Computed values

crystal; space group; method; computed band gap [eV]
Zn3HgCdS5; R3m; PBE; 1.1